[PET-MAD-S 1.6 (machine-learned potential)] Zr2SiGe [Fm-3m], at 12 GPa: V/N = 16.8 Å^3/atom
[rev-vdW-DF2] CaCu2ZnO4 [Pmmm]: V/N = 12.4 Å^3/atom